| formula | space group | system | theory | result |
|---|---|---|---|---|
| trigonal PbSi2C3 | P3m1 | - | DFT (PBEsol) | E_f 0.53 eV atom⁻¹ |
| orthorhombic CSi7 | Amm2 | +1.2% (100) biaxial strain | LAK | DOS near EF (about ±0.2 eV) 0.031 states/eV per atom |